Calculated properties

- ordered Hg₀.₅Zn₀.₅S (space group Pna2₁), biaxially strained by -1% in the (001) plane: HSE06 lattice parameter along the a axis 6.845 Å, unit-cell parameter b 7.938 Å, c lattice constant 6.606 Å, theoretical density 6.108 g/cm³, mean nearest-neighbour (NN) spacing 2.391 Å, min. Zn–1NN distance 2.337 Å